Computed values

[r2SCAN+D3(BJ)] HfZr₄TiN₆ (space group Pm, No. 6), C-for-N substitution (C_N) (next to 2 Ti and 4 Zr), substituted fraction x = 1/12: density of states N(E) averaged over approximately EF ± 0.4 eV = 0.322 states/eV per atom
[r2SCAN+SOC] TaAlB (space group C2/c), C substituting for B, 1 in 10 (remark: doubtful: it includes the strain energy of another functional's geometry): substitution energy E_sub = 1.9 eV